First-principles data

r²SCAN+rVV10 gives Sn-119 Mossbauer data on Sn$_{3}$SbTe$_{2}$ in I4mm a ⟨δ⟩ relative to CaSnO$_{3}$ or SnO$_{2}$ of 3.10 mm/s.

DFT (r2SCAN) gives the 119Sn Mössbauer spectrum of SrRhSn4 in Cmcm a ⟨δ⟩ relative to CaSnO$_{3}$ or SnO$_{2}$ of 2.28 mm/s.

DFT (r2SCAN) gives Sn-119 Mossbauer data on Sr$_{2}$Mg$_{4}$InSn$_{3}$ in P$\bar{4}$m2 a ⟨δ⟩ relative to CaSnO$_{3}$ or SnO$_{2}$ of 1.90 mm/s.

DFT (r2SCAN) gives Sn-119 Mossbauer data on Mg$_{6}$Sn$_{5}$Bi in Immm a ⟨δ⟩ relative to CaSnO$_{3}$ or SnO$_{2}$ of 2.48 mm/s.

r²SCAN+rVV10 gives the 119Sn Mössbauer spectrum of AlSn4Se6 in P1 a ⟨δ⟩ relative to CaSnO$_{3}$ or SnO$_{2}$ of 3.25 mm/s.

DFT (r2SCAN) gives Sn-119 Mossbauer data on La$_{2}$CoNiSn$_{4}$ in Amm2 a ⟨δ⟩ relative to CaSnO$_{3}$ or SnO$_{2}$ of 1.82 mm/s.

r²SCAN+rVV10 gives the 119Sn Mössbauer spectrum of In2Sn3Cl8 in C2/m a ⟨δ⟩ relative to CaSnO$_{3}$ or SnO$_{2}$ of 4.14 mm/s.

DFT (r2SCAN) gives Sn-119 Mossbauer data on InSn$_{3}$ in Immm a ⟨δ⟩ relative to CaSnO$_{3}$ or SnO$_{2}$ of 2.53 mm/s.

DFT (r2SCAN) gives the 119Sn Mössbauer spectrum of Pd12Sn3Bi in P4/mmm a ⟨δ⟩ relative to CaSnO$_{3}$ or SnO$_{2}$ of 1.70 mm/s.

DFT (r2SCAN) predicts that Sn-119 Mossbauer data on TbMn$_{6}$Sn$_{6}$ in P6/mmm has a ⟨δ⟩ relative to CaSnO$_{3}$ or SnO$_{2}$ of 1.93 mm/s.

r²SCAN+rVV10 predicts that Sn-119 Mossbauer data on Sn$_{5}$Te$_{6}$ in R$\bar{3}$m has a ⟨δ⟩ relative to CaSnO$_{3}$ or SnO$_{2}$ of 3.06 mm/s.

DFT (r2SCAN) gives Sn-119 Mossbauer data on LaNiAuSn$_{2}$ in P4/nmm a ⟨δ⟩ relative to CaSnO$_{3}$ or SnO$_{2}$ of 1.76 mm/s.

DFT (r2SCAN) gives the 119Sn Mössbauer spectrum of Sr2MgSn8 in P4/mmm a ⟨δ⟩ relative to CaSnO$_{3}$ or SnO$_{2}$ of 2.62 mm/s.

r²SCAN+rVV10 gives Sn-119 Mossbauer data on Sn$_{3}$Te in P4/mmm a ⟨δ⟩ relative to CaSnO$_{3}$ or SnO$_{2}$ of 2.65 mm/s.

DFT (r2SCAN) gives Sn-119 Mossbauer data on ordered LaAu$_{2}$Sn$_{1.5}$Ge$_{0.5}$ in P$\bar{4}$m2 a ⟨δ⟩ relative to CaSnO$_{3}$ or SnO$_{2}$ of 1.80 mm/s.

DFT (r2SCAN) predicts that Sn-119 Mossbauer data on La$_{2}$FeSn$_{2}$ in C2/m has a ⟨δ⟩ relative to CaSnO$_{3}$ or SnO$_{2}$ of 1.84 mm/s.

DFT (r2SCAN) predicts that the 119Sn Mössbauer spectrum of Eu3Pd2Sn2 in Pbcm has a ⟨δ⟩ relative to CaSnO$_{3}$ or SnO$_{2}$ of 1.78 mm/s.

DFT (r2SCAN) gives Sn-119 Mossbauer data on BaRuSn$_{3}$ in I4mm a ⟨δ⟩ relative to CaSnO$_{3}$ or SnO$_{2}$ of 2.15 mm/s.

DFT (r2SCAN) gives the 119Sn Mössbauer spectrum of Sr2CaPd4Sn3 in P-4m2 a ⟨δ⟩ relative to CaSnO$_{3}$ or SnO$_{2}$ of 1.79 mm/s.

DFT (r2SCAN) predicts that Sn-119 Mossbauer data on Sr$_{2}$ScAg$_{3}$Sn$_{4}$ in P$\bar{4}$m2 has a ⟨δ⟩ relative to CaSnO$_{3}$ or SnO$_{2}$ of 2.01 mm/s.

DFT (r2SCAN) gives Sn-119 Mossbauer data on Sr$_{2}$YPt$_{4}$Sn$_{3}$ in P$\bar{4}$m2 a ⟨δ⟩ relative to CaSnO$_{3}$ or SnO$_{2}$ of 1.63 mm/s.

r²SCAN+rVV10 gives Sn-119 Mossbauer data on BiSn$_{3}$Se$_{6}$ in P2$_{1}$/m a ⟨δ⟩ relative to CaSnO$_{3}$ or SnO$_{2}$ of 2.39 mm/s.

DFT (r2SCAN) predicts that the 119Sn Mössbauer spectrum of Ba3Ga8Sn3 in C2/m has a ⟨δ⟩ relative to CaSnO$_{3}$ or SnO$_{2}$ of 2.24 mm/s.

DFT (r2SCAN) gives the 119Sn Mössbauer spectrum of Mg2Ag5Sn2 in Amm2 a ⟨δ⟩ relative to CaSnO$_{3}$ or SnO$_{2}$ of 2.21 mm/s.

DFT (r2SCAN) gives Sn-119 Mossbauer data on Mg$_{2}$IrSn$_{2}$ in C2/m a ⟨δ⟩ relative to CaSnO$_{3}$ or SnO$_{2}$ of 1.90 mm/s.

DFT (r2SCAN) gives Sn-119 Mossbauer data on Sc$_{2}$Ti$_{3}$Sn$_{4}$ in P2$_{1}$/c a ⟨δ⟩ relative to CaSnO$_{3}$ or SnO$_{2}$ of 1.78 mm/s.

DFT (r2SCAN) predicts that Sn-119 Mossbauer data on Ag$_{3}$AuSn$_{6}$ in P2$_{1}$/c has a ⟨δ⟩ relative to CaSnO$_{3}$ or SnO$_{2}$ of 2.53 mm/s.

DFT (r2SCAN) gives Sn-119 Mossbauer data on TiZnSn in Amm2 a ⟨δ⟩ relative to CaSnO$_{3}$ or SnO$_{2}$ of 1.82 mm/s.

DFT (r2SCAN) gives Sn-119 Mossbauer data on Sr$_{3}$Ag$_{2}$Sn$_{7}$ in P2/m a ⟨δ⟩ relative to CaSnO$_{3}$ or SnO$_{2}$ of 2.34 mm/s.

DFT (r2SCAN) predicts that Sn-119 Mossbauer data on Ca$_{2}$Mg$_{3}$Sn$_{4}$ in Cmce has a ⟨δ⟩ relative to CaSnO$_{3}$ or SnO$_{2}$ of 2.24 mm/s.

DFT (r2SCAN) gives Sn-119 Mossbauer data on Sr$_{2}$YRh$_{4}$Sn$_{3}$ in P$\bar{4}$m2 a ⟨δ⟩ relative to CaSnO$_{3}$ or SnO$_{2}$ of 1.71 mm/s.

DFT (r2SCAN) gives the 119Sn Mössbauer spectrum of BaIr2Sn4 in Pnma a ⟨δ⟩ relative to CaSnO$_{3}$ or SnO$_{2}$ of 1.95 mm/s.